* Sc5Si3 in P63/mcm, Cu_Si, 1 of 12 replaced: DFT-r2SCAN a-axis length 7.888 Å, lattice parameter c 5.832 Å, average nearest-neighbor distance at the 11-coordinate dopant site 2.958 Å, per-atom volume change ΔV/V_0 0.115 %
* PbAt2 in R-3m, ultrathin sheet, 2L: r2SCAN+rVV10 calculated band gap E_g 2.19 eV
* Cu2MgSiSe3Te(010) surface in Cm, 4.1 Å slab: PET-OMat-S (machine-learned potential) specific surface energy 0.36 J/m²
* BiCuPd14 in Amm2, Cu_Pd (q = 0) (site 6 of 7), 32-atom cell, chemical potentials of the pure elements: DFT-HSE06 (remark: doubtful: it includes the strain energy of another functional's geometry) E_f -0.01 eV
* Ni3Ge4 in C2/m: PET-OMat-S (machine-learned potential) volume 14.4 A^3/atom
* Pb8SSe7 in Pmmm, S_Se (q = 0) (site 2 of 4), periodic cell with 32 atoms: DFT-r2SCAN avg. 1NN radial relaxation around the defect (+ outward, − inward) -0.051 Å, displacement d_max of the most displaced host atom 0.067 Å
* CuPdRbF5 in Imma, V_Pd (q = 0), 32-atom cell, chemical potentials of the pure elements: DFT-r2SCAN (remark: doubtful) E_f 1.64 eV
* SnCu6O8 in Fm-3m, V_O (q = 0), periodic cell with 30 atoms: DFT-r2SCAN avg. 1NN radial relaxation around the defect (+ outward, − inward) -0.145 Å, displacement d_max of the most displaced host atom 0.296 Å
* Al2GeS(110) surface in I-42d, 5.9 Å slab: DFT-r2SCAN average distance from each atom to its closest neighbor 2.365 Å, slab thickness d between the centres of the outermost atoms 4.885 Å, shortest interatomic contact 2.300 Å
* GaAlGe2Se2 in P2/m: r2SCAN+D3(BJ) average distance between Ga and its 4 nearest neighbours 2.479 Å, average distance between Al and its 4 nearest neighbours 2.453 Å
* AlBaBO3F2 in P63/m, V_F (q = 0), 48-atom cell, chemical potentials of the pure elements: SevenNet-0 (machine-learned potential) E_f 4.69 eV
* beta-Mn-type Al2Mo3C, Ge_C, 1 of 4 replaced: DFT (LDA) electronic density of states near the Fermi level (within about 0.4 eV) 0.637 states/eV per atom